## 3C-SiC, tungsten substituting for carbon (WC), charge state +4, W relaxed off-center, resembling an interstitial–vacancy pair, free-carrier scattering neglected
r2SCAN + T-matrix and Boltzmann transport results
remark: this method missed its lab check on dopants that give free carriers; the defect's scattering is probably a little low; may not be converged in the phonon mesh; rough, as it's largely extrapolated to long waves
lattice thermal conductivity at 300 K (1e21 defects/cm³): 29.9 W/(m K)